Computed values

wurtzite aluminum nitride [No. 186], Be_Al-Hᵢ, charge -1, spin 1/2, about Cs symmetry, nucleus: N with 1 Be at 1.86 Å, 3 Al at 1.87 to 1.91 Å and 1 H at 2.01 Å, 2.01 Å from the atom with the most spin, mean of 2 alike / r2SCAN on HSE06 geometries (remark: this charge is never the stable one) / e²Qq/h (¹⁴N): 0.36 MHz / local spin population from Voronoi analysis: 0.090 electrons